Computed values

An ultrathin sheet of Sb$_{2}$Te$_{3}$ (+2% in-plane biaxial strain) was studied in HSE06@PBE, where its E$_{vac}$ − E$_{VBM}$ equals 5.35 eV.
Within SCAN, a sheet of YGe2SbS5 (remark: doubtful) is found to have an E$_{vac}$ − E$_{VBM}$ of 5.71 eV.
Within DFT (LDA), an ultrathin sheet of RuNiCl$_{6}$ (+1% in-plane biaxial strain) is found to have an E$_{vac}$ − E$_{VBM}$ of 6.28 eV.
Within HSE06@PBE, an ultrathin sheet of MoWTe$_{4}$ is found to have an E$_{vac}$ − E$_{VBM}$ of 4.87 eV.